When triclinic Al₈In₁₀P₂₀SiZn (P1) is calculated with HSE06, the theoretical electronic band gap is 2.22 eV.
When trigonal Co₈Ir₁₅Zn₉ (P3m1) is calculated with r2SCAN, the B_0 is 245 GPa.